Formula & Space group & Theory & Mean distance from the Hg site to its 3 nearest neighbours [Å] \\
\hline
HgPbSn2S3Se & Pm & GGA-PBEsol & 2.686 \\